formula	space group	functional	calculated E_gap [eV]
LaYGeI2	R3m	HSE06	0.64